Computed values

Within r²SCAN+rVV10, the reaction Ti* + 2 AlCl3(g) → [2 Al in Ti's place, with 2 Cl adsorbed]* + TiCl4(g) at a top Ti atom (originally bonded to 5 O) on bare anatase TiO2(101) (1.55 nm² cell) (remark: not checked against measurements) is found to have a conversion reaction energy of -3.54 eV.
Within HSE06-D3(BJ)//r²SCAN+rVV10, the reaction Hf* + 2 In(CH3)3(g) → [2 In in Hf's place, with 2 CH3 adsorbed]* + Hf(CH3)4(g) at a top Hf atom (originally bonded to 6 O) on pristine monoclinic HfO2(-111) (surface area of 1.31 nm² per cell) (remark: not checked against measurements) is found to have a conversion reaction energy of 2.61 eV.
The reaction Zr* + SiF4(g) → [1 Si in Zr's place]* + ZrF4(g) at a top Zr atom (originally bonded to 6 O) on pristine monoclinic ZrO2(-111) (surface area of 1.33 nm² per cell) was studied in HSE06-D3(BJ)//r²SCAN+rVV10 (remark: not checked against measurements), where its conversion reaction energy equals 2.42 eV.
The reaction Sc* + SiCl4(g) → [1 Si in Sc's place, with 1 Cl adsorbed]* + ScCl3(g) at a top Sc atom (originally bonded to 5 O) on clean bixbyite Sc2O3(111) (surface area of 1.67 nm² per cell) was studied in ωB97M-V//r²SCAN+rVV10 (remark: not checked against measurements), where its conversion reaction energy equals -1.22 eV.
The reaction Ga* + BF3(g) → [1 B in Ga's place]* + GaF3(g) at a top Ga atom (originally bonded to 3 O) on bare β-Ga2O3(010) (1.37 nm² cell) was studied in r²SCAN+rVV10 (remark: not checked against measurements; the surface is metastable, as it has a lower form), where its conversion reaction energy equals 0.75 eV.
Within rev-vdW-DF2//r²SCAN+rVV10, the reaction Zn* + In(CH3)3(g) → [1 In in Zn's place, with 1 CH3 adsorbed]* + Zn(CH3)2(g) at a top Zn atom (originally bonded to 3 O) on bare wurtzite ZnO(10-10) (1.34 nm² cell) (remark: not checked against measurements) is found to have a conversion reaction energy of -0.99 eV.
The reaction La* + NbF5(g) → [1 Nb in La's place, with 2 F adsorbed]* + LaF3(g) at a top La atom (originally bonded to 6 O) on unfunctionalized hexagonal La2O3(0001) (surface area of 1.20 nm² per cell) was studied in HSE06-D3(BJ)//r²SCAN+rVV10 (remark: not checked against measurements), where its conversion reaction energy equals -1.95 eV.
The reaction In* + AlCl3(g) → [1 Al in In's place]* + InCl3(g) at a top In atom (originally bonded to 5 O) on clean bixbyite In2O3(111) (surface area of 1.78 nm² per cell) was studied in r²SCAN+rVV10 (remark: not checked against measurements), where its conversion reaction energy equals -0.76 eV.
The reaction Al* + NbF5(g) → [1 Nb in Al's place, with 2 F adsorbed]* + AlF3(g) at a top Al atom (originally bonded to 3 O) on clean (0001)-oriented α-Al2O3 slab (surface area of 1.37 nm² per cell) was studied in rev-vdW-DF2//r²SCAN+rVV10 (remark: not checked against measurements), where its conversion reaction energy equals -1.83 eV.
The reaction Cu* + BF3(g) → [1 B in Cu's place, with 2 F adsorbed]* + CuF(g) at a top Cu atom (originally bonded to 1 O) on bare Cu2O(111) (1.24 nm² cell) was studied in rev-vdW-DF2//r²SCAN+rVV10 (remark: not checked against measurements; a state may be metastable; another spin state is close in energy; its electronic state is in doubt; the new atom lies far from the old one's site), where its conversion reaction energy equals 2.19 eV.
Within ωB97M-V//r²SCAN+rVV10, the reaction Mg* + NbF5(g) → [1 Nb in Mg's place, with 3 F adsorbed]* + MgF2(g) at a top Mg atom (originally bonded to 5 O) on MgO (100) surface, no adsorbates (surface area of 1.41 nm² per cell) (remark: not checked against measurements) is found to have a conversion reaction energy of 0.14 eV.